crystal & symmetry & system & theory & remark & result \\
\hline
W(110) surface carrying 4.7 adsorbed fluorine atoms per nm², with no termination before adsorption & - & reaction 1/2 F2(g) → F(surface), surface area of 0.85 nm² per cell & r²SCAN+rVV10 & this method missed its lab check & mean energy change of the reaction on going from zero to this coverage -4.19 eV; average ΔE of reaction over the coverage range from 3.5 per nm² to the present coverage -4.18 eV \\
OH on fully dehydroxylated α-quartz SiO$_{2}$(0001), closed by siloxane bridges & - & undissociated, 0.70 molecules/nm² & RPBE-D3//r²SCAN+rVV10 & not checked against measurements; a bond of the surface opens & electronic adsorption energy ΔE$_{ads}$, exothermic negative -1.04 eV \\
monoclinic ZrO$_{2}$ & P2$_{1}$/c, #14 & fluorine-silicon pair ($\mathrm{F_{O}}$–$\mathrm{Si_{Zr}}$), charge +1, on the O site with 3 Zr at 2.05 to 2.16 Å, atom: O with 1 Si at 1.78 Å and 3 Zr at 2.23 to 2.78 Å, 1.8 Å from the defect & PBEsol ΔSCF on r²SCAN geometries & such values missed their lab check & O 1s core-level shift relative to the same site in the perfect crystal 0.25 eV; O 1s BE shift referenced to the mean over O sites in the pristine host 0.47 eV \\
amorphous form of InGaZnO$_{4}$ & - & O atom (of a hydroxyl; neighbours Ga at 1.88 Å (which has 4 O), Zn at 2.10 Å (5 O), Zn at 2.23 Å (5 O); H at 0.973 Å; 0.97 Å from the defect) at interstitial H (charge +1; as a hydroxyl; nearest metals Ga at 2.4 Å, Zn at 2.5 Å, Zn at 2.7 Å, Zn at 2.8 Å and Ga at 2.9 Å) & r²SCAN ΔSCF & a learned potential made the glass; includes a lasting rearrangement of the glass; without the cell's charged background, about 0.2 eV higher per unit of positive charge & O 1s BE shift vs. mean O BE of the defect-free film 1.80 eV \\